r²SCAN predicts that Ag at the fcc Ir Σ5 (310)[001] symmetric tilt GB (one solute per 0.94 nm² of boundary area) (remark: this method missed its lab check) has a segregation energy from a substitutional site in bulk Ir (negative if bound) (most stable site) of -1.04 eV.